Simulation summary

- LaFe3B4O12 (R32), +1.5% biaxial strain in the (0001) plane: r²SCAN (remark: not the ground state; doubtful: two programs disagree under PBEsol) hole effective mass (harmonic mean over directions) 2.501 m_0
- Cu2GaAlTe4 (I-4): PBE+D3(BJ) hole effective mass (harmonic mean over directions) 0.126 m_0
- CuAgO (No. 63), ε_biax = +3% in the (100) plane: PBEsol hole effective mass (harmonic mean over directions) 0.864 m_0, strain energy 5.341 meV/atom, avg. in-plane stress (+ = tension) 2.136 GPa
- SnZnO2 (P4mm), at 6 GPa: LDA (remark: doubtful: it relaxed to a cell whose proportions differ from the given one's by over 8%) hole effective mass (harmonic mean over directions) 0.331 m_0
- AlPO4 (I-4), -2.25% biaxial strain in the (001) plane: GLLB-SC (remark: doubtful) hole effective mass (harmonic mean over directions) 5.072 m_0
- ScBN2 (No. 156), same cell size and shape as AlBN2: LDA (remark: doubtful) hole effective mass (harmonic mean over directions) 1.137 m_0
- GeZrO4 (No. 59): PBEsol hole effective mass (harmonic mean over directions) 1.668 m_0
- LaYSc2O6 (P4/mmm): RPBE (remark: doubtful) hole effective mass (harmonic mean over directions) 0.729 m_0